DFT results

formula	symmetry	system	theory	ΔH_sol(Y on Nb site) [eV]	heat of solution of yttrium on the niobium sublattice at the solubility limit [eV]	Y_Nb defect relaxation volume ΔV_rel [Å3]
AlB2-type B2Nb	P6/mmm	dilute Y dopant	r2SCAN meta-GGA	-1.15	0.47	6.3